{"formula": "LiCu3Cl4", "sg": "#121", "xc": "r²SCAN", "electron effective mass m* [m0]": 0.35}
{"formula": "RhSbO4", "sg": "#14", "xc": "BLYP", "electron effective mass m* [m0]": 0.99}
{"formula": "SiSb2Te4", "sg": "R-3m", "case": "sheet, 1 layer", "xc": "HSE", "electron effective mass m* [m0]": 0.10}
{"formula": "Ca2CrSbO6", "sg": "#14", "xc": "r²SCAN", "remark": "doubtful", "electron effective mass m* [m0]": 1.16}
{"formula": "ZrS2", "sg": "#166", "case": "two-dimensional structure, N = 2 layers", "xc": "HSE06+D3", "electron effective mass m* [m0]": 0.48}
{"formula": "SrCa2In4O9", "sg": "#155", "xc": "N12", "electron effective mass m* [m0]": 0.34}
{"formula": "CsMgZn3As3", "sg": "#25", "xc": "GGA-PBEsol", "remark": "doubtful: the gap is so narrow that the bands may be inverted", "electron effective mass m* [m0]": 0.18}
{"formula": "Ag2BiSbF8", "sg": "I4/mmm", "xc": "GGA-PBEsol", "electron effective mass m* [m0]": 0.48}
{"formula": "Cs2TlVSe4", "sg": "I-42m", "xc": "r²SCAN", "electron effective mass m* [m0]": 1.47}
{"formula": "SrSO2", "sg": "#41", "xc": "r²SCAN", "remark": "doubtful", "electron effective mass m* [m0]": 5.67}
{"formula": "Al3GaGe4Se4", "sg": "Pm", "xc": "PBEsol+D3(BJ)", "electron effective mass m* [m0]": 0.12}
{"formula": "In2S2Se", "sg": "#166", "xc": "r2SCAN+D4", "electron effective mass m* [m0]": 0.25}
{"formula": "Pb6STe5", "sg": "#164", "xc": "vdW-DF-cx", "remark": "doubtful", "electron effective mass m* [m0]": 0.13}
{"formula": "CoTeBr", "sg": "#12", "xc": "rVV10", "remark": "doubtful", "electron effective mass m* [m0]": 0.52}
{"formula": "black orthorhombic CsPbI3", "xc": "GGA-PBEsol", "electron effective mass m* [m0]": 0.51}
{"formula": "PbAt2", "sg": "#166", "case": "two-dimensional structure, 1L", "xc": "rev-vdW-DF2", "electron effective mass m* [m0]": 0.19}
{"formula": "AsSeCl", "sg": "#156", "case": "two-dimensional structure, N = 2 layers", "xc": "rev-vdW-DF2", "electron effective mass m* [m0]": 0.28}
{"formula": "ZnGa2SiAs4", "sg": "I-42m", "xc": "rVV10", "remark": "doubtful: the gap is so narrow that the bands may be inverted", "electron effective mass m* [m0]": 0.02}
{"formula": "ordered InSe0.5S0.5", "sg": "#186", "xc": "HSE06+D3", "electron effective mass m* [m0]": 0.16}
{"formula": "GeBiTe3", "sg": "#162", "xc": "rMS-RPBEl", "remark": "doubtful", "electron effective mass m* [m0]": 0.10}
{"formula": "HfZrH4S4", "sg": "#12", "xc": "LDA", "electron effective mass m* [m0]": 0.45}
{"formula": "ordered Mg0.2Cd0.8S", "sg": "#160", "xc": "LDA", "electron effective mass m* [m0]": 0.13}
{"formula": "LiCu2TaSe3S", "sg": "Cm", "xc": "HSE", "electron effective mass m* [m0]": 0.97}
{"formula": "ordered W0.4Mo0.6Se2", "sg": "#8", "case": "two-dimensional structure, 1L", "xc": "rVV10", "electron effective mass m* [m0]": 0.52}